Calculated properties

HgCdIn4Se8 (space group F-43m) | r²SCAN+rVV10 | magnetization M: 0.00 μB per atom
Ni8Ge8Te7SeO48 (space group P312) | r²SCAN+U | magnetization M: 0.00 μB per atom
AgCu2SbS4 (space group I-4) | hybrid DFT (HSE06) | magnetization M: 0.00 μB per atom
tin telluride (SnTe) (space group F-43m) | r²SCAN+rVV10 | magnetization M: 0.00 μB per atom
TmAgSe2 (space group P-421m) | DFT (r2SCAN) (remark: 4f moments left out) | magnetization M: 0.00 μB per atom
CuBeGaSe3 (space group Cc) | r²SCAN+rVV10 | magnetization M: 0.00 μB per atom
TlSe-type thallium indium disulfide | r²SCAN+rVV10 | magnetization M: 0.00 μB per atom
Lu2Zr5O13 (space group I-4m2) | r²SCAN+rVV10 | magnetization M: 0.00 μB per atom
Zr32N43 (space group P-1) | DFT (r2SCAN) (remark: the magnetic order is undecided) | magnetization M: 0.01 μB per atom
Na2HfTe3 (space group C2/c) | r²SCAN+rVV10 | magnetization M: 0.00 μB per atom
BaLuHO2 (space group Imma) | DFT (r2SCAN) | magnetization M: 0.00 μB per atom
Ba2Sc2SnSb (space group P4/nmm) | r²SCAN+rVV10 (remark: the magnetic order is undecided) | magnetization M: 0.00 μB per atom
Rb3Nb8O12 (space group P4mm) | DFT (r2SCAN) (remark: the magnetic order is undecided) | magnetization M: 0.01 μB per atom
CuMg14AlO16 (space group Pmmm) | DFT (r2SCAN) | magnetization M: 0.00 μB per atom
LiCu3TiTe4 (space group P-43m) | DFT (r2SCAN) | magnetization M: 0.00 μB per atom
CsSc7Ir4Pt4Al3Te2 (space group Pmmm) | DFT (r2SCAN) | magnetization M: 0.00 μB per atom